First-principles data

Task: estimate the HSE result for a Mg interstitial in alpha-AlF3 (remark: a lower state may be missing; the guest may have taken a host atom's site; the host's gap may be too narrow; this method missed its lab check).
Answer: (2+/0) thermodynamic transition level above the valence band edge 8.12 eV and (2+/0) thermodynamic transition level below the conduction band edge 2.42 eV

Task: estimate the r²SCAN result for Sn substituting for Hf in hafnon (HfSiO4) (in its lowest form at each charge) (remark: not checked against measurements).
Answer: (0/2-) thermodynamic transition level above the valence band edge 4.37 eV, pressure coefficient of the (0/-2) charge transition level with respect to the valence band edge 61 meV/GPa and pressure coefficient of the depth of the (0/-2) charge transition level below the conduction band edge -36 meV/GPa